Computed values

r2SCAN+rVV10 predicts that monoclinic (P21/c) HfO$_2$ with S on 6.25% of the anion sites (unstrained Hf$_{32}$O$_{60}$S$_4$ supercell) has an average QTAIM atomic charge of Hf of 2.69 e, an average QTAIM atomic charge of O of -1.36 e and an average QTAIM atomic charge of S of -1.17 e. r2SCAN+rVV10 gives non-polar orthorhombic (Pbcn) HfO2 with S on 3.12% of the anion sites (unstrained Hf$_{32}$O$_{62}$S$_2$ supercell) an average QTAIM atomic charge of Hf of 2.72 e, an average QTAIM atomic charge of O of -1.37 e and an average QTAIM atomic charge of S of -1.19 e. r2SCAN+rVV10 predicts that oxygen-deficient ferroelectric o-phase Hf$_{0.5}$Zr$_{0.5}$O$_2$ (Pca2_1), uncompensated, O-site vacancy fraction 1.56% (in-plane cell vectors of the polar phase's (111) plane scaled by 0% biaxial strain, own orientation of lowest energy, one special quasi-random Hf$_{16}$Zr$_{16}$O$_{63}$ cell) has an average QTAIM atomic charge of Hf of 2.73 e, an average QTAIM atomic charge of Zr of 2.62 e and an average QTAIM atomic charge of O of -1.36 e. r2SCAN+rVV10 predicts that polar Pca2₁ orthorhombic Hf$_{0.5}$Zr$_{0.5}$O$_2$ (in-plane cell vectors of the polar phase's (011) plane scaled by -1% biaxial strain, own orientation of lowest energy, one special quasi-random Hf$_{16}$Zr$_{16}$O$_{64}$ cell) has an average QTAIM atomic charge of Hf of 2.73 e, an average QTAIM atomic charge of Zr of 2.69 e and an average QTAIM atomic charge of O of -1.35 e.